First-principles data

We ran DFT (PBE) on orthorhombic B2 Be2 Mg1 O6 [Pnnm, orthorhombic] (remark: doubtful: it includes the strain energy of another functional's geometry) and found that its energy relative to the composition-weighted average of Mg3B2O6 and Be3B2O6 in their Pnnm forms is 98.43 meV per atom.